formula, case, functional, remark, Arrhenius activation energy of the surface reaction starting from the adsorbed state at 250 °C [eV], "log10 of the surface reaction rate constant relative to the adsorbed state, k in s⁻¹, T = 250 °C", log10 of the backward rate constant (s⁻¹) at 250 °C, log10 of the probability of reaction per gas-surface collision at 250 °C
a-SiO2 (4.1 OH/nm²), "reaction [C4H11O2Si]* + Mo(CO)6 → [C4H11O2Si]Mo(CO)5* + CO at a full inhibitor layer of butyltrihydroxysilane (bound by Si(nBu)(OH)3 + H* → SiC4H11O2* + H2O; 2.8 per nm²), less one molecule per cell,, 1.45 nm² surface unit cell, gas-phase pressure of 10 Pa", transition-state theory on optB88-vdW//r2SCAN+rVV10, not checked against measurements; one patch of a glass that a learned potential made; the slab has a lower form; with estimated vibrations, 1.37, -0.6, 8.6, -8.0